Q: What does r²SCAN give for the (10-2) surface of Ag5Ga6O12 (P21/m)?
A: The surface formation energy is 0.98 J m⁻².

Q: What does r2SCAN+rVV10 give for the (10$\bar{3}$) surface of triclinic Zn$_{2}$Be$_{8}$Se$_{7}$S$_{3}$ (P1, No. 1)?
A: The surface formation energy is 0.65 J m⁻².

Task: estimate the r²SCAN result for the (010) surface of orthorhombic RhPdBi$_{6}$ (Pmmn, No. 59).
Answer: surface formation energy 0.55 J m⁻²

Q: What does r²SCAN give for the (010) surface of orthorhombic Bi$_{3}$Ni$_{2}$CoO$_{8}$ (Pmc2$_{1}$, No. 26)?
A: The surface formation energy is 0.62 J m⁻².

Task: estimate the r2SCAN+rVV10 result for the (010) surface of triclinic Sr$_{4}$Mg$_{2}$WTeO$_{12}$ (P$\bar{1}$, No. 2).
Answer: surface formation energy 1.69 J m⁻²

Task: estimate the r2SCAN+D4 result for the (010) surface of monoclinic Au$_{5}$Bi$_{2}$Sb$_{4}$ (C2/c, No. 15).
Answer: surface formation energy 0.58 J m⁻²

Task: estimate the r²SCAN result for the (111) surface of L12 MgAl$_{3}$.
Answer: surface formation energy 0.85 J m⁻²

Q: What does PBEsol give for the (10$\bar{1}$6) surface of hexagonal Ni$_{2}$TaSi (P6$_{3}$/mmc, No. 194) (non-spin-polarized)?
A: The surface formation energy is 2.88 J m⁻².

Task: estimate the r2SCAN+rVV10 result for the (102) surface of orthorhombic LaCdAsSe (Pmmn, No. 59).
Answer: surface formation energy 0.70 J m⁻²

Q: What does r2SCAN+rVV10 give for the (01$\bar{1}$5) surface of rhombohedral CsLa$_{3}$Te$_{4}$ (R$\bar{3}$m, No. 166)?
A: The surface formation energy is 0.55 J m⁻².

Task: estimate the r²SCAN result for the (210) surface of antiperovskite Ni$_{3}$InN (non-spin-polarized).
Answer: surface formation energy 1.56 J m⁻²

Task: estimate the r²SCAN result for the (21-30) surface of CaS (P63/mmc).
Answer: surface formation energy 0.90 J m⁻²

Task: estimate the r²SCAN result for the (001) surface of Cs2Cu4ScReTe4Se4 (C2) (remark: may be polar).
Answer: surface formation energy 0.30 J m⁻²

Q: What does r²SCAN give for the (110) surface of SrZn11 (I41/amd)?
A: The surface formation energy is 1.07 J m⁻².

Q: What does r²SCAN give for the (001) surface of orthorhombic Sr$_{29}$La$_{2}$O$_{32}$ (Cmmm, No. 65)?
A: The surface formation energy is 0.63 J m⁻².

Q: What does r²SCAN give for the (20$\bar{3}$) surface of monoclinic TiGe$_{2}$Si$_{9}$N$_{16}$ (Pm, No. 6) (remark: may be polar)?
A: The surface formation energy is 2.18 J m⁻².

Q: What does r2SCAN+rVV10 give for the (110) surface of cubic Mg$_{2}$GeTe$_{4}$ (Fd$\bar{3}$m, No. 227)?
A: The surface formation energy is 0.37 J m⁻².

Task: estimate the PBEsol result for the (100) surface of cubic NaReO$_{3}$ (Pm$\bar{3}$m, No. 221).
Answer: surface formation energy 1.26 J m⁻²

Task: estimate the r²SCAN result for the (111) surface of cubic Sc$_{2}$NiGa (Fm$\bar{3}$m, No. 225).
Answer: surface formation energy 1.45 J m⁻²

Q: What does r²SCAN give for the (116) surface of tetragonal V$_{3}$Re$_{4}$Al (I4/mmm, No. 139)?
A: The surface formation energy is 3.33 J m⁻².

Q: What does r2SCAN+rVV10 give for the (211) surface of HgAl2SiAs4 (I-4)?
A: The surface formation energy is 0.83 J m⁻².

Q: What does r²SCAN give for the (010) surface of PdHf4Zr3O16 (P1) (remark: may be polar)?
A: The surface formation energy is 1.38 J m⁻².

Q: What does r²SCAN give for the (123) surface of Tm3Pd3Ga8 (Immm)?
A: The surface formation energy is 1.27 J m⁻².

Task: estimate the r²SCAN result for the (211) surface of tetragonal ZrSb$_{2}$ (I4/mcm, No. 140).
Answer: surface formation energy 1.04 J m⁻²

Q: What does r²SCAN give for the (100) surface of orthorhombic Cr$_{2}$WMo$_{2}$O$_{12}$ (Pbcn, No. 60)?
A: The surface formation energy is 0.48 J m⁻².

Q: What does r²SCAN give for the (01-12) surface of In3P6N13 (R3m) (remark: may be polar)?
A: The surface formation energy is 1.82 J m⁻².

Task: estimate the r2SCAN+rVV10 result for the (001) surface of CsGaC9SbTe (Cm).
Answer: surface formation energy 0.13 J m⁻²

Task: estimate the r2SCAN+rVV10 result for the (02$\bar{2}$1) surface of rhombohedral TiBe$_{3}$ (R$\bar{3}$m, No. 166).
Answer: surface formation energy 2.80 J m⁻²

Task: estimate the r2SCAN+rVV10 result for the (010) surface of triclinic Bi$_{2}$Ge$_{2}$S$_{7}$ (P1, No. 1).
Answer: surface formation energy 0.22 J m⁻²

Task: estimate the r²SCAN result for the (110) surface of Na3TaO4 (Pmn21).
Answer: surface formation energy 0.41 J m⁻²

Q: What does r2SCAN+rVV10 give for the (061) surface of orthorhombic CuI (Cmcm, No. 63)?
A: The surface formation energy is 0.14 J m⁻².

Task: estimate the r²SCAN result for the (110) surface of tetragonal Fe$_{2}$Co$_{3}$ (I4/mmm, No. 139).
Answer: surface formation energy 2.68 J m⁻²